Calculations on Ag2CoIn3Sn2 in Pm, monoclinic with TPSS yield a density of states within about 0.2 eV of the Fermi energy of 0.546 states/eV per atom.
Calculations on W2MoCrN4 in P-3m1, trigonal (+1.5% [11-20] uniaxial strain, lateral dimensions fixed) with DFT (PBEsol) (remark: doubtful) yield a density of states within about 0.2 eV of the Fermi energy of 0.467 states/eV per atom, a strain energy per atom of 4.098 meV atom⁻¹ and a σ_uniaxial (tensile > 0) of 9.736 GPa.
Calculations on CrNiC2O6 in R-3, rhombohedral with vdW-DF-cx yield a density of states within about 0.2 eV of the Fermi energy of 0.494 states/eV per atom, an electron spin polarization in an energy window around EF of 100 % and a largest single-site spin moment (m_max) of 3.266 Bohr magnetons.
With DFT (PBEsol), we obtain for C54-TiSi2 (-1.5% [100] uniaxial strain) a density of states within about 0.2 eV of the Fermi energy of 0.382 states/eV per atom.